Compound; System; Theory; Remark; Result
In-Ga-O in the amorphous phase (In:Ga at. ratio 3:1); "In atom (with a share of the trapped electrons; neighbours O at 2.09, 2.15, 2.16 and 2.27 Å; nearest metal In at 2.87 Å; 1.8 Å from the defect) at an O vacancy (charge 0; the missing O was bonded to 3 In and 1 Ga; nearest metals In at 1.8 Å, In at 2.0 Å, Ga at 2.1 Å, In at 2.7 Å and Ga at 3.7 Å)"; r²SCAN; "such values missed their lab check, which had only other elements; a learned potential made the glass; it may ionize in a larger cell"; "quadrupole coupling C_Q of ¹¹⁵In 154 MHz; field-gradient asymmetry η 0.73"
In-Ga-O in the amorphous phase (In:Ga at. ratio 1:2); "In atom (bonded to 5 O; to 6 O without the defect; 2.30 Å from the defect) at an O vacancy (charge +2; the missing O was bonded to 2 In and 1 Ga; nearest metals In at 2.2 Å, In at 2.3 Å, Ga at 2.8 Å, Ga at 3.3 Å and Ga at 3.5 Å)"; LAK on r²SCAN geometries; "such values missed their lab check, which had only other elements; a learned potential made the glass; includes a lasting rearrangement of the glass"; quadrupole coupling C_Q of ¹¹⁵In 246 MHz
In-Zn-O in the amorphous phase (In:Zn at. ratio 2:1); "In atom (bonded to 6 O; 2.86 Å from the defect) at interstitial H (charge +1; as a hydroxyl; nearest metals Zn at 2.4 Å, In at 2.6 Å, In at 2.8 Å, In at 2.9 Å and In at 3.0 Å)"; r²SCAN; "such values missed their lab check, which had only other elements; a learned potential made the glass; the structure isn't a minimum in HSE06"; "quadrupole coupling C_Q of ¹¹⁵In -182 MHz; field-gradient asymmetry η 0.53"
In-Zn-O in the amorphous phase (In:Zn at. ratio 5:1); In atom (bonded to 5 O at 2.09 to 2.21 Å), pristine structure from quench run 6; HSE06 on r²SCAN geometries; "such values missed their lab check, which had only other elements; a learned potential made the glass; the sign means little, as η is near 1"; quadrupole coupling C_Q of ¹¹⁵In 164 MHz
In-Ga-O in the amorphous phase (In:Ga at. ratio 1:1); "In atom (bonded to 6 O; 3.64 Å from the defect) at an O vacancy holding two H (charge +2; as one H on metal and a hydroxyl; the missing O was bonded to 3 In and 1 Ga; nearest metals In at 2.0 Å, In at 2.2 Å, Ga at 2.4 Å, In at 2.8 Å and In at 3.8 Å)"; HSE06 on r²SCAN geometries; "such values missed their lab check, which had only other elements; a learned potential made the glass"; quadrupole coupling C_Q of ¹¹⁵In -313 MHz
amorphous In2O3; In atom (bonded to 6 O at 2.03 to 2.60 Å), pristine structure from quench run 5; r²SCAN; "such values missed their lab check, which had only other elements; a learned potential made the glass"; "quadrupole coupling C_Q of ¹¹⁵In -345 MHz; field-gradient asymmetry η 0.38"
amorphous In-Ga-Zn-O (In:Ga:Zn = 4:1:1); In atom (bonded to 5 O at 2.04 to 2.43 Å), pristine structure from quench run 6; r²SCAN; "such values missed their lab check, which had only other elements; a learned potential made the glass"; "quadrupole coupling C_Q of ¹¹⁵In -296 MHz; field-gradient asymmetry η 0.54"
amorphous In-Ga-Zn-O (In:Ga:Zn = 10:1:1); "In atom (bonded to 5 O; 3.86 Å from the defect) at interstitial H (charge -1; as a hydroxyl; nearest metals In at 2.7 Å, In at 2.8 Å, In at 2.8 Å, In at 3.0 Å and In at 3.0 Å)"; LAK on r²SCAN geometries; "such values missed their lab check, which had only other elements; a learned potential made the glass; metals trap two of the electrons, and in HSE06 such forms are almost never as stable as charge +1; includes a lasting rearrangement of the glass"; quadrupole coupling C_Q of ¹¹⁵In 229 MHz